Relaxed structures from a DFT study of randomly placed Mg atoms on Al sites in RhAl (Pm-3m); 11.8 per 100 lattice sites, or 24% of the Al sites

They can include metastable forms, forms that only their symmetry keeps from distorting, and reference structures, such as a clean host or a free molecule. Many lattices were held, and may come from another functional. Learned potentials proposed many of the starting structures, and made any amorphous part.

A periodic cell (81 Al, 25 Mg and 106 Rh atoms), relaxed in PBEsol with the lattice free:
212
Lattice="0.0029 -11.9726 5.9863 2.9892 -5.9829 -11.9642 14.9639 2.9908 2.9958" pbc="T T T"
Al 4.492 -7.48 -10.453
Rh 3.014 -8.957 -8.999
Rh 6.014 -9.014 -8.987
Rh 2.987 -5.988 -9.046
Rh 6.013 -5.969 -9.02
Rh 8.952 -5.963 -8.943
Rh 11.967 -5.964 -8.929
Al 4.478 -13.468 -7.473
Al 4.473 -10.46 -7.457
Al 7.5 -10.475 -7.466
Mg 4.497 -7.49 -7.491
Al 7.471 -7.483 -7.455
Al 10.471 -7.499 -7.484
Al 13.474 -7.478 -7.468
Al 4.469 -4.484 -7.469
Al 7.478 -4.489 -7.467
Al 10.479 -4.489 -7.482
Al 13.46 -4.486 -7.467
Al 16.458 -4.511 -7.492
Rh 5.992 -2.979 -6.059
Rh 9.02 -3.014 -6.071
Rh 3.052 -15.024 -6.005
Rh 5.989 -14.966 -6
Rh 3.057 -11.988 -5.98
Rh 6.018 -12.013 -6.01
Rh 8.936 -11.969 -5.982
Rh 12 -11.997 -6.012
Rh 2.984 -8.987 -5.97
Rh 6.017 -9.023 -6.003
Rh 8.987 -8.98 -5.964
Rh 14.909 -8.983 -6.041
Rh 11.958 -8.914 -5.967
Rh 3.019 -6.009 -6.018
Rh 6 -5.986 -6.05
Rh 9.048 -5.989 -6.023
Rh 11.969 -5.976 -5.958
Rh 14.909 -5.93 -5.969
Rh 11.998 -3.016 -5.998
Rh 14.946 -3.009 -6.014
Rh 2.984 -2.909 -5.986
Al 4.491 -16.464 -4.489
Al 7.484 -16.461 -4.49
Al 4.476 -13.455 -4.474
Al 7.494 -13.467 -4.488
Mg 10.475 -13.473 -4.485
Al 13.459 -13.458 -4.484
Mg 4.493 -10.475 -4.471
Al 7.471 -10.457 -4.481
Al 10.491 -10.489 -4.48
Mg 13.479 -10.478 -4.476
Mg 16.445 -10.468 -4.472
Al 4.489 -7.479 -4.499
Mg 7.478 -7.464 -4.481
Al 10.454 -7.475 -4.476
Al 13.482 -7.493 -4.48
Mg 16.455 -7.502 -4.496
Mg 1.506 -4.503 -4.504
Mg 4.492 -4.484 -4.466
Mg 7.478 -4.488 -4.484
Al 10.451 -4.465 -4.48
Al 13.459 -4.485 -4.483
Al 16.477 -4.491 -4.466
Mg 10.459 -1.496 -4.489
Al 13.464 -1.492 -4.484
Mg 16.458 -1.492 -4.472
Rh 3.027 -14.992 -3.03
Rh 6.017 -14.989 -3.047
Rh 8.961 -14.992 -2.985
Rh 11.99 -14.999 -2.963
Rh 14.943 -14.958 -2.973
Rh 14.949 -12.064 -2.968
Rh 6.034 -11.983 -3.002
Rh 8.935 -11.976 -2.998
Rh 11.989 -12.004 -2.96
Rh 2.948 -11.944 -2.951
Rh 8.974 -8.981 -2.98
Rh 11.954 -8.916 -2.978
Rh 11.965 -5.973 -2.983
Rh 14.897 -5.981 -2.977
Rh 6.022 -2.954 -2.953
Rh 11.984 -3.012 -2.969
Rh 14.875 -3.008 -3.026
Rh 2.934 -2.92 -2.981
Rh 2.979 -8.987 -2.913
Rh 5.982 -8.994 -2.921
Rh 14.902 -8.926 -2.912
Rh 2.987 -6.04 -2.913
Rh 5.993 -6.046 -2.915
Rh 9.042 -5.99 -2.926
Rh 9.017 -3.017 -2.902
Mg 4.489 -13.451 -1.508
Al 7.47 -13.464 -1.485
Al 13.466 -13.476 -1.484
Al 16.464 -13.459 -1.48
Al 10.472 -13.447 -1.494
Al 1.489 -10.474 -1.487
Al 4.485 -10.489 -1.504
Al 7.492 -10.471 -1.495
Mg 10.479 -10.47 -1.491
Al 13.465 -10.478 -1.506
Mg 16.458 -10.481 -1.506
Al 1.493 -7.485 -1.504
Al 4.49 -7.471 -1.478
Al 7.488 -7.485 -1.502
Al 10.47 -7.498 -1.484
Al 13.456 -7.475 -1.48
Al 16.475 -7.481 -1.505
Al 1.496 -4.485 -1.517
Mg 4.486 -4.47 -1.491
Al 7.465 -4.488 -1.504
Al 10.479 -4.493 -1.486
Al 13.478 -4.485 -1.491
Mg 16.452 -4.48 -1.488
Al 1.492 -1.494 -1.496
Mg 4.485 -1.5 -1.481
Al 7.465 -1.474 -1.487
Al 10.468 -1.497 -1.506
Al 13.483 -1.495 -1.481
Rh 11.916 -0.012 -0.051
Rh 12.014 -11.968 0.015
Rh 14.919 -11.969 0.007
Rh 2.956 -11.918 0.039
Rh 5.972 -11.899 -0.003
Rh 8.949 -11.932 -0.024
Rh 2.992 -8.97 0.027
Rh 5.979 -8.968 0.018
Rh 8.946 -8.942 0.036
Rh 11.981 -8.948 0.043
Rh 6.023 -6.018 0.049
Rh 8.982 -5.986 0.015
Rh 11.961 -5.987 0.003
Rh 14.923 -6.018 0.042
Rh 6.022 -3.03 0.049
Rh 9.004 -3.027 0.001
Rh 11.939 -3.024 -0.025
Rh 14.919 -3.024 0.03
Rh 2.959 0.027 0.013
Rh 5.955 0.026 0.039
Rh 9.014 -0.011 0.021
Rh 14.967 0.027 -0.03
Rh 14.928 -8.959 0.054
Rh 2.986 -6.012 0.056
Rh 2.957 -2.996 0.064
Al 1.493 -13.476 1.493
Al 4.514 -13.48 1.5
Mg 7.502 -13.478 1.496
Al 1.494 -10.469 1.499
Al 4.486 -10.467 1.5
Al 7.482 -10.488 1.518
Al 10.469 -10.494 1.486
Al 13.464 -10.473 1.499
Al 16.474 -10.493 1.484
Al 1.51 -7.489 1.501
Al 4.492 -7.474 1.502
Al 7.484 -7.479 1.51
Al 10.478 -7.484 1.496
Al 13.463 -7.483 1.508
Al 1.485 -4.492 1.501
Al 4.498 -4.489 1.488
Al 7.488 -4.472 1.526
Al 10.471 -4.493 1.497
Al 13.466 -4.474 1.501
Al 4.504 -1.504 1.487
Mg 7.483 -1.497 1.513
Al 10.475 -1.502 1.501
Mg 13.46 -1.485 1.518
Al 10.485 1.49 1.498
Mg 13.46 1.476 1.497
Rh 2.961 -11.92 2.978
Rh 5.95 -11.923 2.966
Rh 9.007 -11.936 3.027
Rh 11.989 -11.943 3.015
Rh 14.905 -11.906 2.988
Rh 3.001 -8.965 2.999
Rh 11.973 -8.98 2.997
Rh 14.953 -8.968 3.003
Rh 5.965 -8.939 2.969
Rh 9.006 -8.947 2.973
Rh 0.097 -6.023 2.962
Rh 3.019 -5.989 3.004
Rh 5.974 -6.006 2.978
Rh 9.012 -6.01 2.961
Rh 11.983 -6.003 2.976
Rh 14.962 -6 2.998
Rh 11.929 -3.064 2.976
Rh 15.02 -3.06 2.993
Rh 5.939 -2.993 3.013
Rh 9.025 -2.994 3
Rh 11.882 0.018 3.018
Rh 15.037 0.021 3.011
Al 1.502 -10.48 4.481
Al 4.504 -10.49 4.49
Mg 7.479 -10.467 4.498
Al 10.46 -10.479 4.493
Al 13.462 -10.479 4.512
Al 4.499 -7.482 4.49
Al 7.486 -7.481 4.509
Al 10.478 -7.488 4.485
Al 13.474 -7.491 4.487
Mg 7.491 -4.492 4.494
Al 10.459 -4.495 4.507
Al 13.473 -4.473 4.506
Mg 13.47 -1.502 4.482
Rh 11.992 -6.047 5.918
Rh 0.018 -11.958 5.983
Rh 5.936 -8.974 5.979
Rh 9.034 -8.989 5.992
Rh 11.959 -8.971 5.958
Rh 14.979 -8.954 5.959
Rh 14.997 -6.017 5.953
Al 7.485 -10.48 7.47
Al 13.47 -7.489 7.481

A periodic cell (81 Al, 25 Mg and 106 Rh atoms), relaxed in PBEsol with the lattice free:
212
Lattice="-2.9933 11.9573 5.989 2.9884 -5.978 11.9742 14.9704 2.9928 -0.0051" pbc="T T T"
Mg 1.503 1.492 1.486
Al 4.479 1.496 1.488
Al 7.5 1.495 1.493
Mg 10.495 1.483 1.494
Al 7.491 4.485 1.492
Al 10.489 4.467 1.476
Al 13.49 4.466 1.487
Rh 6.026 5.947 2.948
Rh 0.064 5.982 2.936
Rh 3.016 5.971 2.939
Rh 3.026 -0.028 2.999
Rh 5.98 0.016 2.971
Rh -0.035 2.954 2.953
Rh 3.061 2.983 2.975
Rh 5.999 2.985 2.955
Rh 8.958 3.025 3.009
Rh 14.975 2.986 3.037
Rh 11.975 3.05 3.042
Rh 8.984 5.986 2.992
Rh 11.94 5.96 2.953
Al 1.498 -1.495 4.489
Al 4.489 -1.487 4.51
Al 1.491 1.516 4.464
Al 4.489 1.492 4.496
Al 7.493 1.501 4.479
Al 10.478 1.499 4.477
Al 13.476 1.5 4.48
Mg 1.479 4.478 4.479
Al 4.474 4.504 4.503
Al 7.493 4.484 4.494
Al 10.48 4.489 4.487
Al 13.474 4.509 4.503
Mg -1.497 7.45 4.478
Al 1.493 7.455 4.499
Mg 4.491 7.473 4.505
Al 7.474 7.473 4.48
Al 10.494 7.472 4.485
Mg 13.485 7.492 4.482
Al 7.481 10.462 4.498
Al 10.498 10.457 4.501
Rh 2.939 -0.01 5.921
Rh 6.049 -0.007 5.917
Rh 2.975 2.954 5.944
Rh 6.024 2.956 5.881
Rh 6.055 5.978 5.917
Rh 8.975 8.91 5.926
Rh 5.919 11.969 5.938
Rh 8.974 11.957 5.858
Rh 9.002 0 5.997
Rh 11.981 -0.002 6.011
Rh 14.958 0.004 5.996
Rh 11.956 2.949 5.966
Rh 14.979 2.949 5.966
Rh 0.013 2.952 6.005
Rh 9.021 2.956 5.959
Rh 2.942 5.983 5.986
Rh 9.015 5.988 5.951
Rh 11.925 5.965 5.97
Rh 11.942 8.938 6.011
Rh 0.018 9 6.037
Rh 2.943 9.043 6.007
Rh 6.009 9.008 5.967
Rh 0.028 11.933 5.965
Rh 2.985 11.98 6.002
Rh 12.011 11.985 5.966
Rh 0.012 6.01 6.074
Al 1.503 -1.497 7.478
Mg 4.488 -1.474 7.494
Al 7.475 -1.494 7.478
Al 10.481 -1.493 7.487
Al 1.489 1.498 7.478
Mg 4.495 1.492 7.491
Al 7.476 1.521 7.477
Al 10.483 1.498 7.501
Al 13.472 1.512 7.484
Al 1.509 4.485 7.488
Mg 4.509 4.486 7.482
Mg 7.477 4.483 7.474
Al 10.477 4.482 7.48
Mg 13.465 4.471 7.472
Al 1.516 7.483 7.493
Mg 4.495 7.469 7.474
Al 7.465 7.475 7.482
Al 10.471 7.492 7.502
Al 13.475 7.457 7.484
Al -1.518 10.477 7.488
Al 1.492 10.473 7.49
Al 4.508 10.453 7.483
Mg 7.498 10.489 7.486
Mg 10.452 10.487 7.483
Al 13.45 10.473 7.465
Mg 10.465 13.438 7.487
Rh 11.982 -0.008 8.931
Rh 11.942 5.949 8.948
Rh 2.942 -3.053 8.968
Rh 6.044 -3.043 8.969
Rh 8.992 -2.979 8.983
Rh 2.867 -0.008 8.966
Rh 6.113 -0.007 8.969
Rh 8.992 -0.035 8.95
Rh 14.983 0.018 8.952
Rh 0.004 2.958 8.96
Rh 2.937 3.001 8.975
Rh 6.049 2.994 9.029
Rh 9.001 2.981 8.969
Rh 11.979 2.978 8.984
Rh 14.96 2.953 9
Rh -0.008 6.048 8.956
Rh 2.966 6.025 9.022
Rh 8.982 5.973 8.97
Rh 8.946 8.939 9.01
Rh 0.006 8.982 8.99
Rh 2.962 9.02 9.011
Rh 5.973 8.989 9.046
Rh 11.997 9.002 8.96
Rh 5.926 11.972 9.036
Rh 12.037 11.965 9.044
Rh 6.015 6.017 9.061
Rh 8.98 11.964 9.111
Mg 4.49 -1.482 10.45
Al 4.484 -4.463 10.488
Al 1.501 -1.495 10.477
Al 7.478 -1.492 10.473
Al 10.496 -1.474 10.474
Mg 13.466 -1.49 10.472
Al 16.447 -1.493 10.467
Al 1.501 1.518 10.497
Mg 4.485 1.471 10.454
Al 7.496 1.497 10.479
Mg 10.484 1.485 10.481
Al 13.452 1.48 10.475
Mg 1.463 4.495 10.491
Al 4.471 4.47 10.478
Al 7.486 4.489 10.481
Al 10.474 4.485 10.47
Al 13.465 4.505 10.453
Al 1.49 7.468 10.485
Al 4.484 7.48 10.465
Al 7.503 7.478 10.482
Mg 10.496 7.476 10.483
Mg 13.463 7.478 10.478
Al 10.482 10.442 10.466
Al 13.474 10.446 10.481
Al 4.491 10.467 10.479
Al 7.482 10.465 10.474
Rh 14.991 -2.951 11.943
Rh 14.929 2.964 11.933
Rh 5.984 6.052 11.949
Rh -0.029 8.952 11.947
Rh 2.94 -2.997 11.957
Rh 6.04 -2.993 11.96
Rh 8.981 -2.989 11.961
Rh 11.915 -2.982 11.973
Rh 2.956 -0.033 11.986
Rh 6.042 -0.006 12.014
Rh 8.968 -0.034 11.985
Rh 11.977 0.002 12.031
Rh 14.985 0.033 11.987
Rh 2.991 2.998 11.983
Rh 6.017 2.964 11.957
Rh 8.99 2.987 11.971
Rh 11.995 3.009 11.998
Rh 11.957 5.926 12.025
Rh -0.007 6.034 12.044
Rh 2.987 6.043 11.997
Rh 8.974 5.985 11.978
Rh 14.925 5.951 12.001
Rh 3.02 8.96 11.952
Rh 5.988 8.991 11.998
Rh 8.95 9.001 12.01
Rh 11.962 9.029 12.032
Al 4.474 1.514 13.447
Al 13.465 7.474 13.449
Al 4.49 -1.511 13.455
Al 7.485 -1.492 13.467
Mg 1.483 1.496 13.493
Al 7.482 1.517 13.487
Al 10.473 1.499 13.452
Al 13.462 1.495 13.46
Al 16.461 1.52 13.48
Al 1.508 4.465 13.462
Mg 4.505 4.497 13.476
Mg 7.462 4.489 13.481
Al 10.453 4.482 13.468
Al 13.476 4.485 13.47
Al 1.497 7.495 13.48
Al 4.493 7.461 13.475
Al 7.48 7.457 13.472
Al 10.475 7.471 13.453
Al 10.477 10.465 13.491
Al 13.465 10.466 13.476
Rh 14.869 2.962 14.928
Rh 11.956 5.972 14.945
Rh 8.955 8.94 14.945
Rh 11.994 8.935 14.946
Rh 3.009 3.03 15.016
Rh 5.962 2.968 15.007
Rh 9.033 2.989 14.96
Rh 11.958 2.991 14.955
Rh -0.003 5.973 14.971
Rh 2.953 6.004 15.002
Rh 5.985 6.045 15.035
Rh 9.005 6.007 14.988
Rh 14.898 6.037 14.969
Al 1.493 4.464 16.465
Al 4.487 4.488 16.457
Al 7.474 4.467 16.45
Al 4.484 7.475 16.47
Al 7.481 7.484 16.466
Al 10.47 7.495 16.477
Al 13.468 7.478 16.474
Rh 0.007 5.979 17.906

A periodic cell (81 Al, 25 Mg and 106 Rh atoms), relaxed in PBEsol with the lattice free:
212
Lattice="0.0001 -5.985 11.9695 -8.973 8.9797 5.9859 -11.9629 -8.9785 -2.9929" pbc="T T T"
Mg -13.484 -7.467 -1.505
Al -10.488 -7.458 -1.52
Rh -11.93 -9.002 0.014
Rh -11.956 -6.051 0.042
Rh -8.918 -6.045 -0.018
Rh -5.982 -3.024 -0.004
Rh -8.915 -2.946 -0.013
Rh -14.983 -5.949 0.064
Al -13.467 -7.484 1.496
Al -10.47 -7.469 1.511
Al -16.473 -4.483 1.519
Al -13.438 -4.482 1.476
Mg -10.462 -4.484 1.493
Al -7.493 -4.493 1.506
Al -4.47 -4.496 1.493
Al -13.463 -1.48 1.504
Al -10.464 -1.506 1.499
Al -7.472 -1.479 1.493
Al -4.484 -1.482 1.492
Al -1.496 -1.495 1.496
Mg -4.483 1.494 1.475
Rh -11.957 -9.026 2.942
Rh -8.907 -6.053 2.934
Rh -14.937 -5.949 2.932
Rh -8.947 -9.009 2.966
Rh -12.014 -5.981 2.955
Rh -5.949 -6.021 2.971
Rh -14.935 -2.962 2.978
Rh -5.948 -2.992 2.955
Rh -3.013 -2.983 3.02
Rh -17.939 -2.94 2.991
Rh -12.014 -2.935 3.002
Rh -8.936 -2.913 2.959
Rh -5.983 -0.058 3.04
Rh -2.986 -0.052 3.033
Rh -17.918 -0.01 3.028
Rh -14.977 -0.017 2.976
Rh -11.941 -0.015 2.97
Rh -8.999 -0.013 3.011
Rh -8.998 2.965 2.961
Rh -5.961 3.024 3.014
Al -13.463 -10.45 4.484
Al -10.475 -10.476 4.484
Mg -13.463 -7.482 4.499
Mg -10.483 -7.467 4.492
Al -7.495 -7.467 4.489
Mg -16.453 -4.502 4.496
Al -13.454 -4.507 4.492
Mg -10.447 -4.503 4.473
Mg -7.484 -4.499 4.482
Al -4.5 -4.493 4.486
Al -19.439 -1.487 4.493
Al -16.447 -1.51 4.491
Al -13.46 -1.477 4.49
Al -10.465 -1.515 4.502
Al -7.473 -1.515 4.487
Al -4.487 -1.507 4.486
Al -1.494 -1.503 4.48
Al -16.436 1.495 4.487
Mg -13.468 1.494 4.485
Al -10.483 1.514 4.493
Al -7.475 1.513 4.463
Al -4.486 1.5 4.487
Al -13.439 4.468 4.475
Mg -10.456 4.489 4.509
Mg -7.501 4.494 4.494
Rh -2.995 -0.06 5.943
Rh -8.946 0.011 5.947
Rh -12.017 -11.928 5.962
Rh -14.952 -9.032 6.04
Rh -11.952 -9.023 6.028
Rh -8.951 -9.003 6.003
Rh -5.949 -6.012 6.002
Rh -14.935 -2.958 6.007
Rh -12.014 -2.989 5.981
Rh -8.935 -2.968 6.007
Rh -5.944 -2.98 5.989
Rh -2.997 -3.008 5.976
Rh -0.063 -2.953 5.983
Rh -17.946 -2.937 5.986
Rh -17.948 0.004 5.983
Rh -14.985 -0.02 6.01
Rh -11.963 -0.005 5.976
Rh -6.002 -0.034 5.965
Rh -8.954 2.904 6.01
Rh -14.976 3.016 6.011
Rh -11.998 2.963 6.017
Rh -6.007 2.96 5.967
Rh -12.027 6.015 5.991
Rh -8.945 6.058 6.016
Rh -8.96 8.945 5.99
Rh -11.978 -5.953 6.079
Rh -8.935 -6.019 6.078
Rh -14.927 -5.944 6.081
Al -13.452 -10.466 7.495
Al -10.468 -10.491 7.495
Al -16.448 -7.48 7.468
Al -13.456 -7.474 7.475
Al -10.467 -7.477 7.471
Al -7.472 -7.491 7.484
Al -4.485 -7.497 7.48
Al -16.47 -4.484 7.476
Al -13.453 -4.476 7.515
Al -10.464 -4.468 7.467
Al -7.474 -4.491 7.467
Al -4.486 -4.492 7.492
Al -1.481 -4.489 7.478
Al -19.442 -1.512 7.484
Al -16.451 -1.494 7.476
Al -13.442 -1.495 7.481
Mg -10.466 -1.496 7.482
Al -7.49 -1.497 7.492
Al -4.485 -1.479 7.478
Al -16.44 1.486 7.473
Al -13.457 1.49 7.464
Al -10.471 1.494 7.497
Al -7.451 1.492 7.481
Mg -4.458 1.51 7.484
Mg -10.464 4.488 7.469
Al -7.478 4.483 7.484
Rh -11.954 -11.967 8.912
Rh -8.952 -8.952 8.95
Rh -11.96 -8.91 8.936
Rh -6.011 -6.014 8.944
Rh -2.979 -5.999 8.943
Rh -5.982 -3.003 8.909
Rh -2.976 -2.981 8.922
Rh -8.949 0.02 8.943
Rh -8.926 -11.967 8.972
Rh -6.007 -8.96 9.006
Rh -14.975 -8.93 8.968
Rh -17.89 -6.028 8.994
Rh -14.965 -5.995 8.986
Rh -11.929 -5.993 8.987
Rh -8.972 -5.991 9
Rh -8.973 -3.061 8.98
Rh -14.972 -2.962 8.955
Rh -11.967 -2.992 8.982
Rh -17.895 -2.944 8.98
Rh -14.962 -0.001 8.978
Rh -12.027 -0.003 8.977
Rh -5.973 -0.005 8.976
Rh -12.015 2.998 8.991
Rh -8.954 2.973 8.96
Rh -6.004 2.969 9.016
Rh -8.978 6.034 8.982
Mg -13.441 -10.476 10.476
Mg -10.484 -10.47 10.49
Al -7.496 -10.479 10.476
Al -16.44 -7.48 10.482
Al -13.458 -7.47 10.478
Al -10.47 -7.494 10.479
Al -7.483 -7.485 10.467
Al -4.487 -7.475 10.467
Mg -19.438 -4.486 10.477
Al -16.454 -4.486 10.476
Mg -13.462 -4.485 10.486
Al -10.482 -4.483 10.477
Al -7.459 -4.47 10.491
Mg -4.492 -4.491 10.479
Al -1.497 -4.485 10.483
Al -16.449 -1.487 10.472
Al -13.456 -1.513 10.49
Al -10.45 -1.478 10.457
Mg -7.485 -1.491 10.466
Al -4.509 -1.506 10.465
Al -13.446 1.497 10.474
Mg -10.473 1.493 10.47
Al -7.494 1.498 10.483
Al -10.451 4.47 10.454
Mg -7.481 4.493 10.499
Rh -6.015 -6.081 11.933
Rh -2.962 -6.062 11.931
Rh -9.004 -6.002 11.943
Rh -2.992 -2.921 11.895
Rh -14.98 0.028 11.936
Rh -14.983 -8.944 11.996
Rh -11.994 -8.887 11.997
Rh -17.892 -6.03 11.982
Rh -14.966 -5.998 12.005
Rh -11.942 -5.985 12.002
Rh -15.001 -2.989 11.966
Rh -11.924 -2.985 11.965
Rh -9.025 -2.996 11.96
Rh -17.905 -2.938 11.965
Rh -5.99 -2.929 11.96
Rh -11.973 0.004 11.968
Rh -8.971 -0.008 12.016
Rh -5.959 0.033 11.997
Rh -11.994 3.026 11.993
Rh -9.006 2.969 12.003
Mg -19.437 -4.491 13.439
Al -10.477 1.494 13.449
Al -16.453 -7.484 13.476
Al -16.466 -4.482 13.466
Al -13.458 -4.464 13.468
Al -10.451 -4.487 13.463
Mg -7.456 -4.494 13.457
Al -16.438 -1.49 13.468
Mg -13.467 -1.493 13.468
Al -10.482 -1.493 13.484
Al -7.481 -1.513 13.469
Al -4.467 -1.508 13.466
Al -7.478 1.517 13.469
Rh -11.947 -3.017 14.937
Rh -8.969 0.045 14.916
Rh -5.961 0.024 14.938
Rh -15 -2.988 14.967
Rh -11.972 0.053 14.966
Rh -9.029 2.953 14.971
Al -10.462 1.474 16.461
Al -7.478 1.502 16.456
